Calculated properties

At the r²SCAN level, a Zn atom (bonded to 5 O; 3.02 Å from the defect) at an O vacancy holding one H (charge +1; as H on metal; the missing O was bonded to 1 In, 2 Ga and 1 Zn; nearest metals Ga at 2.0 Å, Ga at 2.2 Å, Zn at 2.2 Å, In at 2.6 Å and Ga at 2.9 Å) in amorphous multicomponent oxide with In, Ga and Zn cations in a mole ratio of 2:3:1 (remark: such values missed their lab check; a learned potential made the glass; includes a lasting rearrangement of the glass) shows a ⁶⁷Zn quadrupolar coupling constant C_Q of 20.9 MHz and an asymmetry parameter η of the electric field gradient tensor of 0.33.
According to r2SCAN ΔSCF on HSE06 geometries, an Al atom (bonded to 5 O at 1.76 to 1.97 Å; 1.9 Å from the defect's centre; 2.1 Å into the amorphous Al2O3 from the interface) at an O vacancy (charge 0; 0.2 Å into the amorphous Al2O3 from the interface) in a stack of Al2O3 film on the Si(001) substrate (remark: atoms' shifts narrowly missed their lab check; one small model of the interface; includes a wider rearrangement of the stack; the frozen core made Al's shifts 12% off in test molecules) has an Al 2p core-level shift relative to the same atom in the defect-free structure of -0.08 eV.
According to rev-vdW-DF2, substitutional Mg at a top-layer Al site of the Al-terminated Al3Ti(110) surface (remark: this method missed its lab check on pure metals) has an E_sub (Mg replacing Al, solid Mg and Al as references) of 0.32 eV and an E_seg (vs. equivalent site 5.4 Å deep, negative when this site is preferred) of -0.77 eV.
According to HSE06 on r2SCAN geometries, an O atom (bonded to 3 In and 1 Ga; 2.74 Å from the defect) at interstitial H (charge +1; as a hydroxyl; nearest metals Ga at 2.4 Å, In at 2.6 Å, Zn at 2.6 Å, Ga at 2.8 Å and In at 3.1 Å) in amorphous In-Ga-Zn oxide (In:Ga:Zn = 3:2:1) (remark: such values missed their lab check; a learned potential made the glass) has an oxygen-17 quadrupolar coupling C_Q of -2.63 MHz.
According to ωB97M-V//ωB97X-D3(BJ), dissociative ionization of gaseous HfH3Cl into HfH2Cl + H⁺ + 2 e⁻ by electron impact (remark: not checked against measurements) has an Eth (thermochemical, 0 K) of 16.82 eV.
According to r2SCAN+rVV10, the reaction 2 N(surface) + 3 H2O(g) → 3 O(surface) + 2 NH3(g) on rearranged form of bare β-Si3N4(0001), after replacing 2 N by 3 O at 2.0 places per nm² (1.50 nm² surface cell) (remark: not checked against measurements; a rebuilt layer, which a real surface needn't reach; its edge-sharing tetrahedra may be unusually reactive) has a ΔEr averaged over coverage from 0 to this value of -5.78 eV and a mean differential reaction energy over the coverage step from 1.3 per nm² to this coverage of -6.83 eV.
According to r2SCAN+rVV10, a substrate-free ZrO2 film with a thickness of 5 cation layers, cut parallel to the (111) plane of the polar Pca21 crystal (P ∥ c, 1 NH3(ads) per face, 46 Å² cell) (remark: not checked against measurements) has a mean Bader charge of the cations in cation layer 1 from the face the polarization points toward of 2.64 e, a mean Bader charge of the cations in cation layer 2 from the face the polarization points toward of 2.68 e, a mean Bader charge of the cations in cation layer 3 from the face the polarization points toward of 2.68 e, a mean Bader charge of the cations in cation layer 4 from the face the polarization points toward of 2.68 e and a mean Bader charge of the cations in cation layer 5 from the face the polarization points toward of 2.65 e.
According to HSE06 (relaxed in HSE06), N on O's site in amorphous InGaZnO4 (remark: a learned potential made the glass; not checked against measurements, and a related check on crystals missed) has a site-to-site standard deviation of the oxygen vacancy filling energy (from ½N2, charge 0 → -1, EF at the conduction band minimum) of 0.42 eV and a site-to-site standard deviation of the oxygen vacancy filling energy (from ½N2, charge +2 → -1, EF at the conduction band minimum) of 0.65 eV.
According to RPBE//rev-vdW-DF2, the reaction Ir(chd)* → Ir(cyclo[CH2CHCHCHCHCH])* + H* on Ir(211) (chd: 1,3-cyclohexadiene) (remark: the barrier may be far too high, as the path may not begin at the reactant's lowest pose) has a forward barrier Ea,fwd, referenced to the adsorbed reactant of 0.71 eV.
At the ωB97M-V//ωB97X-D3(BJ) level, F⁻ formation from gaseous C2F5CH2OH by electron-induced ion-pair dissociation, leaving a rearranged CF3CFCH2OH⁺ fragment (parent molecule: 2,2,3,3,3-pentafluoro-1-propanol) (remark: not checked against measurements) shows an Eth (thermochemical, 0 K) of 9.95 eV.
According to scalar-relativistic ωB97M-V, the isolated neutral Tc–In diatomic system (lowest-energy state found, with respect to the isolated atoms) (remark: not checked against measurements) has an interaction energy at a separation of 0.8 Å of 588.3 eV, an interaction energy at a separation of 0.9 Å of 359.5 eV, an interaction energy at a separation of 1 Å of 229.4 eV, an interaction energy at a separation of 1.1 Å of 150.3 eV, an interaction energy at a separation of 1.2 Å of 99.53 eV and an interaction energy at a separation of 1.3 Å of 66.11 eV.
According to harmonic transition-state theory on RPBE//rev-vdW-DF2, the reaction Al(hfac)(CH3)2* → Al(hfac)(CH3)* + CH3* on Rh(111) (hfac: hexafluoroacetylacetonate) (remark: a bond is so stretched that an adsorbate may be little more than its pieces; the barrier may be far too high, as the path may not begin at the reactant's lowest pose; the path may not begin at the reactant's pose; the reactant is unbound in this method, so this means little) has a log10 k_fwd (s⁻¹) at 200 °C of 9.1, a log10 k_fwd (s⁻¹) at 300 °C of 9.7 and a log10 k_fwd (s⁻¹) at 400 °C of 10.1.
According to r2SCAN-D4/SMD//B3LYP-D4 with 12 explicit outer waters, the exchange equilibrium [Sn(OH)6]^2- + H2O2 <=> [Sn(HO2)(OH)5]^2- + H2O in aqueous medium (ligand, in any protonation state: peroxide) (remark: not checked against measurements, and ωB97M-V/SMD's mean absolute error on binding constants is 1.8 log units) has a decadic logarithm of Keq at 25 °C of 2.7.
At the optB88-vdW//rev-vdW-DF2 level, the reaction WOCl4* + B* → WOCl3* + BCl* on W(110) (remark: this method puts whole depositions too far uphill) shows a reaction energy with each species adsorbed separately of -0.71 eV.
At the PBEsol level, rutile-structured TiO2 with Ti-site Ge substitution (1 in 8 f.u.) (coherent (110) epitaxy on MoO2, no misfit relaxation, film symmetry Cm) (remark: not checked against measurements; for one orientation of the dopants) shows a calculated VBM–CBM gap of 2.07 eV.
According to a mean-field microkinetic model on r2SCAN+rVV10//rev-vdW-DF2 (worse than guessing on published processes), thermal ALD of Ru on Ru(0001) using RuCp2/O2/NH3 cycles (doses: 10 Pa for 2 s then 100 Pa for 10 s then 100 Pa for 10 s, with 5 s purges) (remark: this model missed its lab check; the model has no sink for the precursor's carbon, so any that stays limits growth; self-limited growth, with solid RuO2 favoured) has a net Ru loading per cycle at T = 300 °C of 1.9 atoms/nm².
According to r2SCAN+rVV10, the polar Pca2₁ phase of HfO2 with 3.12 cat.% Si and 3.12 cat.% Sn (zero stress, one Hf30SiSnO64 special quasirandom structure (SQS)) has an average clamped static dielectric constant of 22.5, a static dielectric constant along the long a axis at fixed strain of 19.1, a constant-strain static dielectric constant, b-axis component of 25.0 and an εcc(0) at fixed strain, c being the polar axis of 23.3.
At the unimolecular rate theory on ωB97M-V//PBE0-D3(BJ) level, gaseous CH3C(CH2)CCH (partial pressure 10 Pa in 100 Pa of N2) (remark: this method missed its lab check on main-group rates; faster routes may be missing) shows an upper bound on the total one-step unimolecular decomposition rate constant, as log10(k/s⁻¹), at 100 °C of -34.6, an upper bound on the total one-step unimolecular decomposition rate constant, as log10(k/s⁻¹), at 200 °C of -23.3, an upper bound on the total one-step unimolecular decomposition rate constant, as log10(k/s⁻¹), at 300 °C of -15.9, an upper bound on the total one-step unimolecular decomposition rate constant, as log10(k/s⁻¹), at 400 °C of -10.7 and a lower-limit temperature for total one-step unimolecular decomposition at 0.01 s⁻¹ of 685 °C.
According to optB88-vdW//rev-vdW-DF2, the reaction HCOO* → HCO* + O* on Cu(111) (remark: the same calculation in rev-vdW-DF2 missed its lab check) has a forward barrier Ea,fwd, referenced to the adsorbed reactant of 1.99 eV.
At the ωB97X-D3(BJ) level, gaseous GaF2⁺ (singlet, cation of: gallium difluoride) shows a harmonic frequency 1 of 4 (lowest to highest) of 171 cm-1, a harmonic frequency 2 of 4 (lowest to highest) of 174 cm-1, a harmonic frequency 3 of 4 (lowest to highest) of 739 cm-1 and a harmonic frequency 4 of 4 (lowest to highest) of 929 cm-1.
At the LAK + Boltzmann transport with a constant relaxation time level, Ni2Ge (space group P63/mmc) (r2SCAN structure) (remark: the same calculation in r2SCAN missed its lab check on Hall coefficients for a constant mean free path; the lattice has imaginary phonons at 295 K in one or more functionals) shows an ordinary Hall coefficient R0 at 295 K in a weak field parallel to a (negative for electron-like carriers) of 0.359 ×10⁻¹⁰ m³/C, a 295 K low-field ordinary Hall coefficient (B along c, electrons negative, holes positive) of 1.96 ×10⁻¹⁰ m³/C and an ordinary Hall effect (OHE) coefficient averaged over orientations at 295 K (weak field, negative for electrons) of 0.892 ×10⁻¹⁰ m³/C.
According to PBE0-D3(BJ)//ωB97X-D3(BJ), the gas-phase DEA reaction CH3F + e⁻ → CH3⁻ + F (remark: not checked against measurements) has an Eth (thermochemical, 0 K) of 4.69 eV.
According to B2GP-PLYP-D3(BJ)//ωB97X-D3(BJ), the gas-phase dissociation n-C4F9 → 1-C4F8 + F (parent molecule: nonafluorobutyl radical) (remark: not checked against measurements) has a D_0 of 2.39 eV.
At the r2SCAN + T-matrix and Boltzmann transport level, the Cu_C defect in 3C-SiC (q = +3, Cu relaxed into a vacancy–Cu_i-like complex, phonon–electron scattering omitted, n_def = 1 × 10^20 cm^-3) (remark: this method missed its lab check on dopants that give free carriers; the defect's scattering is probably a little low; may not be converged in the phonon mesh) shows a lattice thermal conductivity (LTC) at T = 200 K of 244 W m-1 K-1, a lattice thermal conductivity (LTC) at T = 400 K of 144 W m-1 K-1 and a lattice thermal conductivity (LTC) at T = 600 K of 106 W m-1 K-1.